First-principles data

| formula | symmetry | case | theory | remark | result |
|---|---|---|---|---|---|
| tetragonal Ag<sub>6</sub>InSn | P4/mmm, no. 123 | - | DFT-r2SCAN | doubtful | DOS within ~0.4 eV of E<sub>F</sub> 0.244 states/eV per atom |
| tetragonal CSi<sub>7</sub> | P-4m2, no. 115 | Mg substitutional on Si (site 2 of 4), substituted fraction x = 1/28 | DFT-r2SCAN | doubtful | DOS within ~0.4 eV of E<sub>F</sub> 0.111 states/eV per atom |
| L12 AlCu3 | Pm-3m | - | DFT-PBEsol | - | DOS within ~0.4 eV of E<sub>F</sub> 0.311 states/eV per atom |
| monoclinic C<sub>2</sub>Ge<sub>2</sub>Si<sub>3</sub>Sn | Cm, no. 8 | - | DFT (LDA) | - | DOS within ~0.4 eV of E<sub>F</sub> 0.147 states/eV per atom |
| hexagonal NbSe<sub>4</sub>W | P-6m2, no. 187 | neutral Nb on the W site, 24-site supercell | PBE+D3(BJ) | doubtful | DOS within ~0.4 eV of E<sub>F</sub> 0.524 states/eV per atom |
| monoclinic As<sub>3</sub>Nb<sub>8</sub>P<sub>5</sub> | Cm, no. 8 | neutral P on the Nb site (site 7 of 8), 32-site supercell | DFT-PBE | - | DOS within ~0.4 eV of E<sub>F</sub> 0.382 states/eV per atom |
| rhombohedral ClK<sub>4</sub>P | R-3m, no. 166 | C substitutional on P, substituted fraction x = 1/4 | PBE+D4 | doubtful | DOS within ~0.4 eV of E<sub>F</sub> 0.309 states/eV per atom |
| hexagonal CN<sub>2</sub>NbW<sub>2</sub> | P-6m2, no. 187 | Bi substitutional on W, at a (0001) biaxial strain of -2.4% (ordered structure's axes), site fraction 1/8 | DFT-r2SCAN | - | DOS within ~0.4 eV of E<sub>F</sub> 0.281 states/eV per atom |
| TiPtSe2Te2 | P3m1 | - | PBE+D3(BJ) | - | DOS within ~0.4 eV of E<sub>F</sub> 0.411 states/eV per atom |
| TiGeSi | Imm2 | Al substituting for Ge, 20% Al | WC | - | DOS within ~0.4 eV of E<sub>F</sub> 0.586 states/eV per atom |
| hexagonal AuInSn<sub>2</sub> | P-6m2, no. 187 | - | WC | - | DOS within ~0.4 eV of E<sub>F</sub> 0.447 states/eV per atom |
| orthorhombic Fe<sub>2</sub>MnPt | Pmm2, no. 25 | Pb substitutional on Pt (8-fold site), with 25% lead | DFT-PBE | - | DOS within ~0.4 eV of E<sub>F</sub> 1.031 states/eV per atom; near-E<sub>F</sub> spin polarization -36.97 %; total spin moment per cell 35.58 Bohr magnetons; maximum local spin moment 3.252 Bohr magnetons |
| rhombohedral Sb | R-3m | Pb substituting for Sb, 1 in 32 | TPSS | doubtful | DOS within ~0.4 eV of E<sub>F</sub> 0.195 states/eV per atom |
| triclinic S<sub>5</sub>Te<sub>3</sub>VZr | P1, no. 1 | - | TPSS | - | DOS within ~0.4 eV of E<sub>F</sub> 0.351 states/eV per atom |
| rhombohedral B<sub>4</sub>MoW | R3m, no. 160 | neutral W on the Mo site, 24-site supercell | DFT-r2SCAN | - | DOS within ~0.4 eV of E<sub>F</sub> 0.261 states/eV per atom |
| η2-AlCu | C2/m, no. 12 | neutral Cu on the Al site (next to 5 Al and 6 Cu), 30-site supercell | DFT-PBE | - | DOS within ~0.4 eV of E<sub>F</sub> 0.221 states/eV per atom |